First-principles data

regular C-C bond with added O near the interface of SiO2 on the polar faces of 4H-SiC (model 4), d = 1.1 Å into 4H-SiC, interface 1: SiO₂/Si-face 4H-SiC(0001)
functional: r2SCAN
remark: one site in one model; the defect moves or rebonds away from this site; not checked against measurements
binding energy (positive if bound) relative to a free O atom (charge 0 before and after): 4.42 eV
binding energy (positive if bound) relative to a free O atom (Fermi level at mid-gap of 4H-SiC): 4.42 eV
binding energy (positive if bound) relative to a free O atom (Fermi level at the CBM of 4H-SiC): 4.42 eV

Si dangling bond (backed by one Ge, one O and one Si) with added O near the interface of HfO2/SiO2 on Si0.75Ge0.25(001) strained to Si, d = 0.6 Å into Si₀.₇₅Ge₀.₂₅, measured from interface 1 (SiO₂ on the upper (001) face of Si₀.₇₅Ge₀.₂₅)
functional: HSE06
remark: one site in one model; the site was built around H, so may be tight; a lower structure may be missing; the passivant also bonds to other atoms; not checked against measurements
binding energy (positive if bound) relative to a free O atom (charge -1 before and after): 6.79 eV
binding energy (positive if bound) relative to a free O atom (Fermi level at mid-gap of Si0.75Ge0.25): 6.12 eV
binding energy (positive if bound) relative to a free O atom (Fermi level at the CBM of Si0.75Ge0.25): 6.57 eV